Calculated properties

[optB88-vdW//r2SCAN+rVV10] amorphous HfO2 with a surface F density of 6.7 nm⁻², reaction [C6H6N]H* + Ru(EtCp)2 → [C6H6N]Ru(EtCp)* + EtCpH (Ru(EtCp)2 = bis(ethylcyclopentadienyl)ruthenium) at a full inhibitor layer of aniline (bound by aniline → aniline*; 3.3 per nm²), lateral cell area: 1.19 nm² (remark: not checked against measurements; a higher saddle may lie on the way; a spectator ligand has slipped on or left its metal; one patch of a glass that a learned potential made; the slab has a lower form): transition-state energy (relative to the separated reactants) = 3.13 eV, activation barrier (from the adsorbed state) = 4.21 eV